DFT results

TiLi2S3 (space group C2/m, no. 12), S vacancy; the study of a defect in HSE06 (in r2SCAN+rVV10's lattice); depth of the deepest S vacancy level from the nearest band edge (HSE06): 0.50 eV